DFT results

the reaction HI* → H* + I* on Ru(0001) precovered with 1.3 cod per nm² (1.59 nm² cell, cod: 1,5-cyclooctadiene) was studied in harmonic transition-state theory on RPBE//rev-vdW-DF2 (remark: any barrier to entering the layer is left out; the saddle is mainly another motion than the bond's breaking), where its log10 of the reactive uptake coefficient at 300 °C, excluding site blocking by the layer equals -2.5.

Within harmonic transition-state theory on rev-vdW-DF2, the reaction Ir(CH2CHCHCH2)(Cp)* → Ir(cyclo[CCHCHCHCH])(CH2CHCHCH2)* + H* on Ir(111) precovered with 5.6 NH per nm² (slab area 1.61 × 10⁻¹⁴ cm² per cell) (remark: this method missed its lab check on clean surfaces' barriers; the layer has a lower arrangement that the search missed; counts from the reactant's rearranged layer; the top may be too high, as its layer is in a higher form than the reactant's; the search may have missed a lower arrangement of the layer; any barrier to entering the layer is left out; may be too fast, as any rise to the separated fragments isn't counted) is found to have a log10 of the reactive uptake coefficient at 300 °C, excluding site blocking by the layer of -2.3.

the reaction (CH3)3CNH2* → CH3C(CH2)(CH3)NH2* + H* on Mo(110) precovered with 10.7 F per nm² (1.12 nm² cell) was studied in harmonic transition-state theory on RPBE//rev-vdW-DF2 (remark: the layer has a lower arrangement that the search missed; the layer rearranges into a higher form than its reference, and a lower one may exist; any barrier to entering the layer is left out; may be too fast, as any rise to the separated fragments isn't counted), where its log10 of the reactive uptake coefficient at 300 °C, excluding site blocking by the layer equals -12.5.

Within harmonic transition-state theory on r2SCAN+rVV10//rev-vdW-DF2, NH₃* → NH₂* + H* on Rh(111) precovered with 3.0 PF₃/nm² (slab area 1.01 × 10⁻¹⁴ cm² per cell) (remark: the same calculation in rev-vdW-DF2 missed its lab check on clean surfaces' barriers; any barrier to entering the layer is left out; the slab's lower magnetic state isn't used) is found to have a log10 of the reactive uptake coefficient at 300 °C, excluding site blocking by the layer of -3.0.

Within harmonic transition-state theory on optB88-vdW//rev-vdW-DF2, the reaction Cu(hfac)(cod)* → Cu(cyclo[CH2CH2CHCHCH2CHCHCH])(hfac)* + H* on Al-terminated θ-CuAl2(001) precovered with 15.9 Al per nm² (1.83 nm² cell, cod: 1,5-cyclooctadiene, hfac: hexafluoroacetylacetonate) (remark: the same calculation in rev-vdW-DF2 missed its lab check on clean surfaces' barriers; may be too fast, as any rise to the separated fragments isn't counted) is found to have a log10 of the reaction probability per gas-surface collision at 300 °C of 0.0.